Computed values

r2SCAN predicts that Zr replacing Sc (Zr(Sc)) (14-fold site) in rhombohedral Sc₄Pt₂NiZn (space group R-3m) (site fraction 1/16) has a cell length a of 4.620 Å, a c lattice constant of 22.63 Å, a doped-site bond distance d_avg, averaged over the 14 nearest neighbours of 2.990 Å and a relative change in volume per atom of 0.466 %.
r2SCAN predicts that Hf substituting for Ti (site 3 of 3) in Ti3Ta2NbRu6 (space group Fmm2) (1 in 6) has a cell length a of 6.241 Å, a lattice parameter b of 6.244 Å, a c lattice constant of 18.82 Å, a doped-site bond distance d_avg, averaged over the 8 nearest neighbours of 2.752 Å and a relative change in volume per atom of 1.277 %.
r2SCAN gives Re replacing Ni (Re(Ni)) in trigonal Ni₂In₃ (space group P-3m1) (site fraction 1/12) a cell length a of 4.411 Å, a c lattice constant of 5.308 Å, a doped-site bond distance d_avg, averaged over the 11 nearest neighbours of 2.792 Å and a relative change in volume per atom of 1.681 %.
PBEsol predicts that Fe replacing Co (Fe(Co)) (site 5 of 7) in trigonal CoCu (space group P3m1) (14.3% Fe doping) has a cell length a of 2.474 Å, a c lattice constant of 28.84 Å, a doped-site bond distance d_avg, averaged over the 12 nearest neighbours of 2.500 Å and a relative change in volume per atom of 0.500 %.